Simulation summary

* H-terminated Ge(100)-(2×1) (one H per dimer atom), etch step (*Ge)2GeF2 + H2O(g) → (*Ge)GeF2(OH) + *GeH (H2O breaking the Ge-Ge back bond; once the site has reacted with 1 HF), 1.28 nm² cell: r²SCAN+rVV10 zero-point correction to the activation barrier (from the adsorbed state) -0.12 eV, zero-point correction to the transition-state energy (relative to the separated reactants) -0.06 eV, zero-point correction to the adsorption energy before reaction 0.06 eV, zero-point correction to the reaction energy (from the separated reactants to the product) -0.02 eV
* hydroxylated monoclinic HfO2(-111), with 2.3 terminal OH and 2.3 bridging OH per nm², reaction O-H* + AlMe2Cl → O-AlMeCl* + CH4 (first ligand exchange), 1.31 nm² cell: r²SCAN+rVV10 zero-point correction to the activation barrier (from the adsorbed state) -0.13 eV, zero-point correction to the transition-state energy (relative to the separated reactants) -0.02 eV, zero-point correction to the adsorption energy before reaction 0.11 eV, zero-point correction to the reaction energy (from the separated reactants to the separated products) 0.04 eV
* alpha-cristobalite SiO<sub>2</sub> (101) surface, single silanol coverage 4.9 /nm², reaction O-SiMe3* + AlMe2(OiPr) → O-AlMe(OiPr)* + SiMe4 (inhibitor's displacement; following O-H* + SiMe3(NMe2) → O-SiMe3* + HNMe2; the grafted Si is bonded to one O of the surface), 1.63 nm² cell: r²SCAN+rVV10 zero-point correction to the activation barrier (from the adsorbed state) -0.02 eV, zero-point correction to the transition-state energy (relative to the separated reactants) 0.00 eV, zero-point correction to the adsorption energy before reaction 0.02 eV, zero-point correction to the reaction energy (from the separated reactants to the separated products) 0.04 eV
* hydroxylated monoclinic ZrO2(-111), with 2.3 terminal OH, 2.3 bridging OH and 2.3 H2O per nm², reaction O-H* + GaMe3 → O-GaMe2* + CH4 (first ligand exchange), 1.33 nm² cell: r²SCAN+rVV10 (remark: other bonds change too) zero-point correction to the activation barrier (from the adsorbed state) -0.10 eV, zero-point correction to the adsorption energy before reaction 0.05 eV
* bare RuAl(110), etch step CHF3(g) → CHF2 (on 2 Ru) + F (on 1 Al and 1 Ru) (CHF3 breaking its C-F bond), 1.00 nm² cell: r²SCAN+rVV10 (remark: r2SCAN+rVV10's magnetism here may be an artefact) zero-point correction to the activation barrier (from the adsorbed state) -0.10 eV, zero-point correction to the transition-state energy (relative to the separated reactants) -0.11 eV, zero-point correction to the adsorption energy before reaction -0.01 eV, zero-point correction to the reaction energy (from the separated reactants to the product) -0.07 eV
* Si(111) with one H on each top Si atom, etch step (*Si)SiF3 + HF(g) → *SiH + SiF4(g) (HF breaking the last Si-Si back bond; once the site has reacted with 2 HF), 1.15 nm² cell: r²SCAN+rVV10 zero-point correction to the activation barrier (from the adsorbed state) -0.12 eV, zero-point correction to the transition-state energy (relative to the separated reactants) -0.06 eV, zero-point correction to the adsorption energy before reaction 0.06 eV, zero-point correction to the reaction energy (from the separated reactants to the separated products) 0.02 eV
* clean (111) surface of Cu, reaction MoO2Cl* → MoO2* + Cl* (further dissociation; following MoO2Cl2 → MoO2Cl* + Cl*; the grafted Mo is bonded to three Cu of the surface), 0.88 nm² cell: r²SCAN+rVV10 zero-point correction to the activation barrier -0.03 eV, zero-point correction to the reaction energy -0.02 eV
* clean silicon (001) 2×1 surface with one gallium atom just beneath the site, reaction SiH3CH3(g) → SiH2CH3* + H* (dissociative adsorption) at the two atoms of one dimer (bare Si and bare Si), 2.36 nm² cell: r²SCAN+rVV10 zero-point correction to the activation barrier (from the adsorbed state) -0.02 eV, zero-point correction to the transition-state energy (relative to the separated reactants) 0.00 eV, zero-point correction to the adsorption energy before reaction 0.02 eV, zero-point correction to the reaction energy (from the separated reactants to the product) 0.04 eV
* hydroxylated anatase TiO2(001), with 4.7 terminal OH per nm², etch step *Ti + *OH + HBr(g) → *Ti-Br + H2O(g) (HBr turning OH into H2O), 1.28 nm² cell: r²SCAN+rVV10 (remark: the saddle covers only a later part of the step) zero-point correction to the activation barrier (from the start of the path) 0.06 eV, zero-point correction to the transition-state energy (relative to the separated reactants) 0.11 eV
* Si(001)-(2×1)-H surface, reaction Si2H6(g) + H* → SiH3* + SiH4(g) (exchange with a surface group; the molecule's Si atom gives one of its own H atoms to the leaving group, and takes the surface's) at a surface Ge atom next to Si, 2.36 nm² cell: r²SCAN+rVV10 zero-point correction to the activation barrier (from the adsorbed state) -0.06 eV, zero-point correction to the transition-state energy (relative to the separated reactants) -0.02 eV, zero-point correction to the adsorption energy before reaction 0.04 eV, zero-point correction to the reaction energy (from the separated reactants to the separated products) 0.00 eV
* otherwise H-covered GaN(0001), reaction CH3* + H* → CH4(g) (recombinative desorption) at two neighbouring top atoms (Ga-CH3 and Ga-H), H on three top atoms in four, 1.05 nm² cell: r²SCAN+rVV10 zero-point correction to the activation barrier -0.08 eV, zero-point correction to the reaction energy (to the separated products) 0.01 eV
* (0001)-oriented 4H-SiC whose topmost Si atoms each carry one OH, etch step (*C)3Si(OH) + HF(g) → (*C)3SiF + H2O(g) (HF replacing OH), 0.98 nm² cell: r²SCAN+rVV10 (remark: on the hexagonally stacked one of this polytype's two terraces) zero-point correction to the activation barrier (from the adsorbed state) -0.01 eV, zero-point correction to the transition-state energy (relative to the separated reactants) 0.08 eV, zero-point correction to the adsorption energy before reaction 0.09 eV, zero-point correction to the reaction energy (from the separated reactants to the separated products) 0.00 eV
* (2×2)-O/Ru(0001) with 1/4 ML of O at hcp sites, reaction Ru(EtCp)2 → Ru(EtCp)* + EtCp* (dissociative adsorption), 1.01 nm² cell: r²SCAN+rVV10 zero-point correction to the activation barrier (from the adsorbed state) -0.06 eV, zero-point correction to the transition-state energy (relative to the separated reactants) -0.10 eV, zero-point correction to the adsorption energy before reaction -0.04 eV, zero-point correction to the reaction energy (from the separated reactants to the product) -0.08 eV
* hydroxylated tetragonal SrTiO3(001), SrO-ended, with 3.3 OH that bridge two Sr and 3.3 lattice OH per nm², etch step *Sr + *OH + HF(g) + H2O(g) → *Sr-F + H2O(g) + H2O(g) (HF turning OH into H2O, with H2O as the proton's relay, with its F going to Sr), 1.21 nm² cell: r²SCAN+rVV10 (remark: the saddle covers only a later part of the step; the saddle may be that of another motion; the surface is metastable, as it has a lower form) zero-point correction to the activation barrier (from the start of the path) -0.03 eV, zero-point correction to the transition-state energy (relative to the separated reactants) 0.23 eV
* β-Si3N4(0001) with 6.0 NH2 and 6.0 NH per nm², reaction N-H* + SiMe3(OMe) → N-SiMe3* + MeOH (first ligand exchange), 1.50 nm² cell: r²SCAN+rVV10 zero-point correction to the activation barrier (from the adsorbed state) -0.02 eV, zero-point correction to the transition-state energy (relative to the separated reactants) -0.01 eV, zero-point correction to the adsorption energy before reaction 0.01 eV, zero-point correction to the reaction energy (from the separated reactants to the separated products) 0.00 eV
* AlN(10-10) passivated with NH<sub>2</sub> on Al and H on N, one on each top-layer atom, reaction N-AlEt2* + N2H4 → N-AlEt(NHNH2)* + C2H6 (co-reactant's ligand exchange; following N-H* + AlEt3 → N-AlEt2* + C2H6; the grafted Al is bonded to one N and one NH2 of the surface), 0.93 nm² cell: r²SCAN+rVV10 zero-point correction to the activation barrier (from the adsorbed state) -0.12 eV, zero-point correction to the transition-state energy (relative to the separated reactants) -0.11 eV, zero-point correction to the adsorption energy before reaction 0.00 eV, zero-point correction to the reaction energy (from the separated reactants to the separated products) 0.00 eV